Computed values

At the DFT-PBE level, a 2D slab of WMoTe4 (Pmma) (1L nanosheet) shows a valence band maximum below the vacuum level of 4.77 eV.
At the DFT (LDA) level, a 2D slab of V2MoO8 (Cm) (1L nanosheet) (remark: doubtful) shows a valence band maximum below the vacuum level of 8.44 eV.